Simulation summary

## otherwise H-covered Si(001)-2×1 with unrebonded SB steps, reaction GeH4(g) → GeH3* + H* (dissociative adsorption) at two neighbouring atoms of a step's edge (bare Si and bare Si), 4.73 nm² cell
rev-vdW-DF2//r2SCAN+rVV10 results
remark: not checked against measurements
adsorption energy before reaction (negative if bound): -0.21 eV
reaction energy (from the separated reactants to the product): -2.41 eV

## a-SiO₂ surface, OH coverage 4.1 nm⁻², etch step (*O)2Si(OH)2 + HF(g) → (*O)2SiF(OH) + H2O(g) (HF replacing OH), initial Si site coordination: 4 O at 1.60/1.63/1.64/1.64 Å, A_cell = 1.45 nm²
RPBE//r2SCAN+rVV10 results
remark: not checked against measurements; one patch of a glass that a learned potential made; one site of one small amorphous model; the surface is metastable, as it has a lower form
adsorption energy before reaction (negative if bound): -0.35 eV
reaction energy (from the separated reactants to the separated products): -0.26 eV
reaction energy (from the separated reactants to the separated products, at the best site found): -0.41 eV
reaction energy (from the separated reactants to the adsorbed products, before desorption): 0.21 eV
desorption energy of the gaseous product: -0.47 eV

## clean Ge/Si(001)-(2×1) surface with three Ge layers on top, reaction Ge2H6(g) → GeH3* + GeH3* (dissociative adsorption; the two halves go to facing atoms of two dimer rows) at whichever two nearby dimer atoms give the lowest path (bare Ge and bare Ge), in-plane supercell area 2.36 nm²
RPBE//r2SCAN+rVV10 results
remark: not checked against measurements
adsorption energy before reaction (negative if bound): 0.14 eV
reaction energy (from the separated reactants to the product): -0.45 eV
reaction energy (from the separated reactants to the product, at the best site found): -0.97 eV